First-principles data

formula; symmetry; system; functional; remark; result
BiLiO₆Pb₂; R3; Zr substituting for Pb (Zr_Pb) (site 2 of 2), site fraction 1/6; GGA-PBEsol; -; "calculated largest spacing between adjacent energy levels near the Fermi level 1.012 eV; calculated highest occupied to lowest unoccupied eigenvalue gap 1.012 eV"
B4 MgSe; -; -; GGA-PBEsol; -; "elastic constant C44 13.78 GPa; Poisson's ratio νH in the Hill approximation 0.363; longitudinal sound speed in the polycrystalline material 4.530 km s⁻¹; polycrystalline transverse sound velocity 2.101 km s⁻¹; θD^el 237.3 K"
HfSe₄Sn; C2; -; GGA-PBEsol; -; "ρ 5.623 g/cm3; average nearest-neighbor distance ⟨dNN⟩ 2.523 Å; mean Hf–neighbor distance (4 nearest neighbors) 2.517 Å"
AlSb₂Sc; R3m; neutral missing Al atom (v_Al), 28 atoms per supercell; r²SCAN; -; "total spin moment per cell 3 Bohr magnetons; maximum local spin moment 0.268 Bohr magnetons"
AsAu₄P₅; Cm; -; r²SCAN; -; calculated VBM–CBM gap 0.00 eV
AlCoCu(110) slab; F-43m; 3.9 Å slab; GGA-PBEsol; -; "average nearest-neighbor distance ⟨dNN⟩ 2.359 Å; slab thickness between the outermost nuclei 2.625 Å; smallest interatomic separation 2.350 Å"
Re₂Ta; I4/mmm; -; GGA-PBEsol; -; "unit-cell parameter a 3.150 Å; cell length c 9.398 Å; ρ 19.70 g/cm3; average nearest-neighbor distance ⟨dNN⟩ 2.718 Å; smallest interatomic separation 2.718 Å"
SSeSi; -; Bi substituting for Se (Bi_Se) in a sheet, site fraction 1/12; GGA-PBE; doubtful; total spin moment per cell 0.945 Bohr magnetons